Simulation summary

At the r2SCAN meta-GGA level, CaSnSiO5 (C2/c) shows a magnetization M of 0.00 μB per atom.

At the r2SCAN+rVV10 level, Zn2As2S (P2221) shows a magnetization M of 0.00 μB per atom.